Calculated properties

## gaseous AlMe(SMe)⁻, singlet, anion of: (methanethiolato)(methyl)aluminium
ωB97X-D3(BJ) results
distance from central Al to ligand C: 2.043 Å
r(Al-S): 2.306 Å
C–Al–S angle: 94 °

## (101)-oriented alpha-cristobalite SiO2 with 4.9 Q3 Si-OH surface sites per nm², band of the antisymmetric Si-O stretch of O bonded to two Si (one mode per cell) at the reacting site after the step O-H* + Si(nPr)(OMe)3 → O-Si(nPr)(OMe)2* + MeOH, A_cell = 1.6 nm²
r2SCAN+rVV10 results
remark: the product may have lower forms
mean length of the bonds involved in the stretch: 1.615 Å
Cartesian interatomic force constant along the bond: 26.3 eV/Å²
band composition (share of the assigned motion): 71 %

## atomic I adsorbed on Al-terminated γ-TiAl(110), lateral cell area: 1.37 nm²
rev-vdW-DF2 results
remark: may be far too high, as forms that rebuild the surface were set aside
work function at a coverage of 8.8 per nm²: 5.25 eV
Δq_Bader per adsorbate (mean, negative for electron gain) at 8.8 nm⁻²: -0.62 e

## vapor-phase oxidative addition (OA) step CuI + H2 → CuH2I
transition-state theory with Eckart tunneling on PBE0-D3(BJ)//ωB97X-D3(BJ) results
remark: the same calculation in ωB97M-V missed its lab check on rates; needs a change of spin, so may be far slower; may be far slower at low pressure; a path in another spin may be far faster
log10 k_HPL (triplet pathway, T = 100 °C, k in cm³/molecule/s): -51.0
log10 k_HPL (triplet pathway, T = 200 °C, k in cm³/molecule/s): -42.4
log10 k_HPL (triplet pathway, T = 300 °C, k in cm³/molecule/s): -36.7
log10 k_HPL (triplet pathway, T = 400 °C, k in cm³/molecule/s): -32.7